- atomic O overlayer on NiSi(010) with mixed Ni/Si termination, axes b < a < c, 10.4 O atoms/nm²: rev-vdW-DF2 (remark: this method missed its lab check on pure metals) mean adsorption energy per O atom (O taken from gaseous H2O minus H2, negative if exothermic) -1.18 eV
- Ru(10-10) covered with a layer of atomic O, 14.4 O atoms/nm²: RPBE on rescaled rev-vdW-DF2 geometries (remark: the same calculation in rev-vdW-DF2 missed its lab check on pure metals; metastable, as a structure with a displaced host atom lies lower) mean adsorption energy per O atom (O taken from gaseous H2O minus H2, negative if exothermic) 0.68 eV